crystal, space group, method, mean vibrational wavenumber of the Ca sublattice [cm-1], mean vibrational wavenumber of the Pd sublattice [cm-1], mean vibrational wavenumber of the In sublattice [cm-1]
orthorhombic Ca1 In2 Pd1, "Cmcm, no. 63", r2SCAN meta-GGA, 150, 113, 105